DFT results

* Hf2S in P63/mmc, +0.75% biaxial strain in the (0001) plane: r²SCAN a-axis length 3.407 Å, lattice parameter c 11.68 Å, mass density 11.00 g/cc, avg. NN distance rNN 2.631 Å, smallest first-neighbour distance of sulfur 2.631 Å, maximum distance from S to its first-shell neighbors 2.631 Å; vs experimental value: unstrained Hf2S (P63/mmc): density = 11 g/cm³ (x-ray); unstrained Hf2S (anti-2Ha-NbS2 type, P63/mmc): a = 3.37, c = 11.79 Å
* tetragonal Co₂NiCdN in No. 123, on the lattice of Co2NiZnN: GGA-PBEsol theoretical bandgap energy 0.00 eV
* trigonal SrCoO₂ in No. 152: MACE-MPA-0 (machine-learned potential) cell volume per atom 15.5 Å3/atom
* cubic Ta₃NbCo₄Ge₄ in No. 215: GGA-PBEsol total (electronic + ionic) dielectric constant 30.1
* hexagonal RbCaCO₃F in No. 187: DFT-LDA minimum optical phonon frequency ω_min at the Γ point (imaginary modes negative) 86.21 1/cm, ε∞ (isotropic average) 2.608, zero-frequency electronic refractive index (directional average) 1.615, refractive index difference ne − no -0.125
* Ta3Pt in Pm-3n: r²SCAN cell volume per atom 17.2 Å3/atom
* cubic VW₃ in No. 225: r²SCAN theoretical bandgap energy 0.00 eV
* tetragonal Ca₃PdAg₂ in No. 123: BLYP cell volume per atom 25.3 Å3/atom
* triclinic Mg₂ZnCd₃Se₄Te₂ in No. 1: GGA-PBEsol formation enthalpy -0.70 eV per atom
* tetragonal Co₂Pt₈ZnCd in No. 139: PBEsol+DMFT maximum long-time d-shell magnetic moment in the paramagnetic phase 1.693 Bohr magnetons, largest instantaneous d-shell magnetic moment 1.983 Bohr magnetons, m*/m_band 3.087
* In2Al2NAs3 in P-4m2: GFN1-xTB (tight binding) (remark: without LO-TO splitting) ω_max(Γ) 421 1/cm
* cubic MgS₂ in No. 205: HSE06+BSE ground-state direct-exciton binding energy 0.615 eV, energy of the lowest optically active exciton 3.188 eV, refractive index at λ = 589 nm from the Bethe–Salpeter equation 2.439
* orthorhombic Ti₂MoAu in No. 40: r²SCAN mass density 9.988 g/cc, avg. NN distance rNN 2.585 Å, a-axis length 5.075 Å, unit cell dimension b 7.211 Å, lattice parameter c 7.063 Å, mean bond length between the Mo site and its 14 nearest neighbours 2.936 Å
* tetragonal La₂W₄SiGe₃C₂ in No. 107: revTPSS N(E) within ~0.4 eV of EF 0.450 states/eV per atom
* tetragonal SrPb₂Bi in No. 123: vdW-DF3-opt1 minimum optical phonon frequency ω_min at the Γ point (imaginary modes negative) 39.41 1/cm
* triclinic Lu₃AuO₆ in No. 2: GGA-PBEsol (remark: doubtful) harmonic mean of the directional hole effective masses 1.649 m_0